First-principles data

*AlI → *Al + *I on the mixed Al/Rh-terminated RhAl(110) surface; RPBE//rev-vdW-DF2; energy barrier for the surface reaction from the adsorbed initial state 0.71 eV; transition-state level on the energy profile, with the gas-phase reactant as zero -1.98 eV
SiH2Br2(a) → SiHBr2(a) + H(a) on the Si-terminated (10-12) face of TaSi2; RPBE//rev-vdW-DF2 (remark: it probably has a faster way to split); energy barrier for the surface reaction from the adsorbed initial state 0.04 eV; transition-state level on the energy profile, with the gas-phase reactant as zero 0.02 eV
elementary step AlH(CH3)2F* + * → AlH(CH3)F* + CH3* on Al-terminated RuAl(100); optB88-vdW//rev-vdW-DF2 (remark: the same calculation in rev-vdW-DF2 missed its lab check; an earlier saddle may be higher); energy barrier for the surface reaction from the adsorbed initial state 0.56 eV
elementary step Ti(C2H5)(CH3)Cl2* + * → Ti(CH3)Cl2* + C2H5* on Al-terminated Al3Ti(110); optB88-vdW//rev-vdW-DF2 (remark: the same calculation in rev-vdW-DF2 missed its lab check); energy barrier for the surface reaction from the adsorbed initial state 0.61 eV
CH2CC(ads) → CH2(ads) + C2(ads) on hexagonal MoSi2(10-11) (Si termination); r²SCAN+rVV10//rev-vdW-DF2 (remark: the same calculation in rev-vdW-DF2 missed its lab check; the surface itself rearranges; the barrier may be too low, as DFT didn't follow the whole path); energy barrier for the surface reaction from the adsorbed initial state 0.96 eV
Ta(NH2)F5*-to-Ta(HF)(NH)F4* step on an ε-TaN(10-11) slab terminated by N atoms; rev-vdW-DF2 (remark: this method missed its lab check; a bond is so stretched that an adsorbate may be little more than its pieces; the barrier may be far too high, as the path may not begin at the reactant's lowest pose; only an estimate, as no saddle converged); energy barrier for the surface reaction from the adsorbed initial state 1.24 eV
the reaction MoOBr* → MoO* + Br* on Mo/N-terminated β-Mo2N(001); rev-vdW-DF2 (remark: this method missed its lab check; the saddle has no imaginary mode on a rigid slab); energy barrier for the surface reaction from the adsorbed initial state 0.74 eV
the reaction Al(CH3)ClI* → AlClI* + CH3* on Al-terminated Al3Ta(110); rev-vdW-DF2 (remark: this method missed its lab check; the saddle has no imaginary mode on a rigid slab); energy barrier for the surface reaction from the adsorbed initial state 0.75 eV; transition-state level on the energy profile, with the gas-phase reactant as zero -1.36 eV